Calculated properties

When SrPdSn3 (space group I4mm) is calculated with PET-OMat-S (machine-learned potential), the enthalpy of formation is -0.6 eV/atom.
We ran N12-SX on cubic Ag7Ge (space group No. 225) and found that its electronic density of states near the Fermi level (within about 0.2 eV) is 0.310 states/eV per atom.